r2SCAN gives Ca<sub>4</sub>AgZn<sub>3</sub> in No. 166 a silver electric field gradient (V<sub>zz</sub>) of -0.50 ×10²¹ V/m² and an Ag quadrupolar asymmetry parameter η<sub>Q</sub> of 0.00.

r2SCAN gives AgHg6F12 in R-3 a mean atoms-in-molecules (AIM) charge on Ag of 0.80 e, a mean atoms-in-molecules (AIM) charge on Hg of 1.26 e and a mean atoms-in-molecules (AIM) charge on F of -0.70 e.

r²SCAN shifted to the HSE06 gap predicts that Ca<sub>5</sub>MnN<sub>5</sub> in No. 57 has a static refractive index n(0) of 2.42, an optical permittivity ε<sub>opt</sub> of 5.87, a real refractive index (589 nm) of 2.69, a long-wavelength Δn of 0.078, a double refraction for 589 nm light of 0.173 and a photon energy at which the direct absorption coefficient reaches 1 μm⁻¹ of 2.36 eV.

r2SCAN predicts that Sc2Ti2Sn2O in I4/mmm has a per-atom electron population of the occupied Sc(3d) states of 1.8, a normalized first moment of the occupied Sc 3d projected density of states about E<sub>F</sub> of -2.01 eV, a per-atom electron population of the occupied Ti(3d) states of 2.8, a normalized first moment of the occupied Ti 3d projected density of states about E<sub>F</sub> of -1.99 eV, a per-atom electron population of the occupied Sn(5s) states of 1.4 and a normalized first moment of the occupied Sn 5s projected density of states about E<sub>F</sub> of -8.00 eV.

r2SCAN gives Mg<sub>6</sub>Pd<sub>2</sub>Au in No. 136 a R(450 nm) of 67 %, a R(550 nm) of 75 %, a R(633 nm) of 77 % and a R(650 nm) of 78 %.

r²SCAN+rVV10 predicts that CsRb<sub>2</sub>As in No. 194 has a first-neighbor distance r(Rb–As) of 3.47 Å and a first-neighbor distance r(Cs–As) of 3.59 Å.

r2SCAN predicts that Mg<sub>2</sub>ZrRh<sub>4</sub>Ga in No. 123 has a volume per atom of 15.0 A^3/atom.

r²SCAN+rVV10 gives C<sub>4</sub>H<sub>10</sub>N<sub>4</sub>Si in No. 4 a C<sub>11</sub> of 13.1 GPa, a C<sub>12</sub> of 2.6 GPa, a C<sub>13</sub> of 10.6 GPa, a C<sub>22</sub> of 22.1 GPa, a C<sub>23</sub> of 2.8 GPa and a C<sub>33</sub> of 16.2 GPa.

r²SCAN+rVV10 predicts that C<sub>4</sub>H<sub>8</sub>N<sub>2</sub>O<sub>6</sub>U in No. 15 has an electron effective mass m<sub>n</sub>* (density of states) of 23 m0, a conduction band effective density of states N<sub>c</sub> at 300 K of 2.8e+21 cm⁻³, an energy separation between the two lowest conduction bands of 0.00 eV, a hole effective mass m<sub>p</sub>* of 11 m0, an effective hole mass for density of states calculations of 9.0 m0 and a valence band effective density of states N<sub>v</sub> at 300 K of 6.8e+20 cm⁻³.

r2SCAN predicts that YRhAl3 in Pnma has a mean atoms-in-molecules (AIM) charge on Y of 1.56 e, a mean atoms-in-molecules (AIM) charge on Rh of -4.31 e and a mean atoms-in-molecules (AIM) charge on Al of 0.92 e.

r²SCAN+U predicts that Mn<sub>2</sub>PaNbO<sub>8</sub> in No. 1 has an E<sub>f</sub> of -2.81 eV/atom.

r2SCAN predicts that Zr2FeSi2 in C2/m (remark: metallic, and in good metals electrons carry most of the heat) has a B/G ratio of 1.53, a P-wave velocity V<sub>P</sub> of 6.76 km/s, a transverse sound velocity of 3.99 km/s, an average sound velocity of 4.42 km/s, a θ<sub>Debye</sub> of 519 K and a minimal lattice thermal conductivity (k<sub>min</sub>) of 1.3 W m-1 K-1.